With hybrid DFT (HSE06), we obtain for LiZn2GaO4 (space group I-42m) a theoretical largest gap near EF of 3.598 eV and a theoretical HOMO-LUMO gap of 3.598 eV.

Calculations on In on the Ga site (In_Ga) in Be2CuGaTe4 (space group I-42m) (1/4 substitution) with hybrid DFT (HSE06) yield a theoretical largest gap near EF of 1.635 eV and a theoretical HOMO-LUMO gap of 1.635 eV.

With DFT (r2SCAN), we obtain for MgGaAlSe3Te (space group P1) a theoretical largest gap near EF of 2.358 eV and a theoretical HOMO-LUMO gap of 2.358 eV.

Calculations on a neutral H interstitial in BaO8Cl2 (space group Fddd) (44-atom cell) with DD-RSH-CAM (remark: doubtful) yield a theoretical largest gap near EF of 6.169 eV.